Computed values

When monoclinic Zr₂IrGa (P2₁/m) is calculated with DFT-r2SCAN, the bulk modulus B_0 is 142 GPa. When Pd6Cu2In (C2/m) is calculated with DFT-r2SCAN, the E_f is -0.24 eV/atom. When orthorhombic Cs₅Am₂S₄AtCl₈ (Immm) is calculated with r2SCAN+rVV10, the average Cs Bader charge is 0.85 e, the average Am Bader charge is 1.93 e, the average S Bader charge is -0.38 e, the average At Bader charge is -0.75 e and the average Cl Bader charge is -0.73 e. We ran DFT-r2SCAN on hexagonal EuNi₂Cu₃ (P6/mmm) and found that its Eu 5d electron count per atom (filled states) is 2.2, its occupied Eu 5d band center relative to the Fermi level is -3.02 eV, its Eu 4f electron count per atom (filled states) is 6.7, its occupied Eu 4f band center relative to the Fermi level is -0.38 eV, its Ni 3d electron count per atom (filled states) is 9.0 and its occupied Ni 3d band center relative to the Fermi level is -1.36 eV. We ran r2SCAN+U+rVV10 on Tl2CrUCl8 (P-1) and found that its average Tl Bader charge is 0.78 e, its average Cr Bader charge is 1.38 e, its average U Bader charge is 2.40 e and its average Cl Bader charge is -0.67 e. When orthorhombic RbPaWO₆ (Imma) is calculated with DFT-r2SCAN, the E_hull is 60 meV/atom, the E_coh per atom is 6.47 eV/atom, the density is 6.24 g/cm³ and the formation energy with SOC is -2.904 eV/atom. We ran r2SCAN+U on monoclinic Sr₂YWO₆ (C2/m) and found that its E_f is -3.14 eV/atom. When monoclinic Cs₈Ni₃O₈ (C2/m) is calculated with r2SCAN+U+rVV10, the bulk modulus B_0 is 23 GPa. When orthorhombic MgFe₂O₄ (magnesium ferrite) (Cmcm) is calculated with r2SCAN+U, the Fe 3d electron count per atom (filled states) is 5.7, the centroid of the occupied Fe 3d PDOS (E_VBM = 0) is -5.79 eV, the O 2p electron count per atom (filled states) is 5.3 and the centroid of the occupied O 2p PDOS (E_VBM = 0) is -2.91 eV. We ran DFT-r2SCAN on Hf3Cu4Ga4 (Immm) and found that its Fermi-level density of states g(E_F) in the presence of SOC is 0.29 per eV per atom. When Ta3Nb4Rh (P4/mmm) is calculated with DFT-r2SCAN, the width of the hyperbolic frequency range is 0.00 eV and the mean imaginary part of the interband dielectric function from 800 to 2500 nm is 60. When trigonal HgAs₂ (P3̄m1) is calculated with r2SCAN+rVV10, the shear modulus μ is 11.9 GPa, the Young modulus is 31.2 GPa, the negative ratio of transverse to axial strain is 0.31, the density is 7.22 g/cm³, the bulk modulus (K) is 22.3 GPa and the elastic anisotropy (universal index) is 11.